Simulation summary

At the r2SCAN+rVV10 level, Mg3PtZn3Ge2 (P-62m) shows a density of states within about 0.2 eV of the Fermi level of 0.262 states/eV per atom.

At the TM level, monoclinic CrTa5 (C2/m) (-2% uniaxial strain along [001]) shows a density of states within about 0.2 eV of the Fermi level of 1.215 states/eV per atom.

At the HSE level, hexagonal AlC2SbSc4 (P-6m2) shows a density of states within about 0.2 eV of the Fermi level of 0.214 states/eV per atom.

At the r2SCAN+SOC level, cubic InLiRh2 (Fm-3m) shows a density of states within about 0.2 eV of the Fermi level of 0.670 states/eV per atom and a mean Fermi velocity of 5.388 10⁵ m/s.

According to HSE12s, hexagonal NiScSi (P-62m) has a density of states within about 0.2 eV of the Fermi level of 0.273 states/eV per atom.

According to PBEsol+SOC, Heusler Pd2ScSn (Fm-3m) (+1% uniaxial strain along [001]) has a density of states within about 0.2 eV of the Fermi level of 0.489 states/eV per atom and a mean Fermi velocity of 4.866 10⁵ m/s.

At the GGA-PBEsol level, rhombohedral Ag2AuCo (R3m) shows a density of states within about 0.2 eV of the Fermi level of 0.798 states/eV per atom, a mean Fermi velocity of 3.853 10⁵ m/s, a spin polarisation near the Fermi level of -65.56 % and a largest spin moment on one atom of 1.806 μB.

According to LDA (VWN), trigonal HfS2SnTe2 (P3m1) has a density of states within about 0.2 eV of the Fermi level of 0.248 states/eV per atom.

According to LDA, monoclinic CuYZn (C2/m) has a density of states within about 0.2 eV of the Fermi level of 0.686 states/eV per atom.

At the revTPSS level, IrO2 (P42/mnm) (+2% uniaxial strain along [100]) shows a density of states within about 0.2 eV of the Fermi level of 0.504 states/eV per atom, an energy relative to the unstrained cell of 1.096 meV/atom and a uniaxial stress, positive in tension of 1.745 GPa.

At the optB86b-vdW level, cubic AgPd4Y (F-43m) shows a density of states within about 0.2 eV of the Fermi level of 0.790 states/eV per atom.

According to HSE, trigonal Mo4NbTi (P-3m1) has a density of states within about 0.2 eV of the Fermi level of 0.639 states/eV per atom, a shear modulus (Hill average) of 71.06 GPa, a Young's modulus (Hill average) of 193.6 GPa, an elastic constant C11 of 355.5 GPa, an elastic constant C12 of 166.3 GPa and an elastic constant C13 of 207.0 GPa.

At the r2SCAN+SOC level, MoSe2 (P42/mnm) shows a density of states within about 0.2 eV of the Fermi level of 0.663 states/eV per atom.

According to GGA-PBEsol, trigonal Al3GaN2Sb2 (P3m1) (remark: doubtful: it relaxed to a cell whose proportions differ from the given one's by over 8%) has a density of states within about 0.2 eV of the Fermi level of 0.347 states/eV per atom.

According to LDA, TaPd (P4/nmm) (+3% biaxial strain in the (001) plane) has a density of states within about 0.2 eV of the Fermi level of 0.619 states/eV per atom and a mean Fermi velocity of 4.068 10⁵ m/s.

According to MS-B86bl, SrAuZn (Imma) (on the lattice of SrRhZn) has a density of states within about 0.2 eV of the Fermi level of 0.538 states/eV per atom.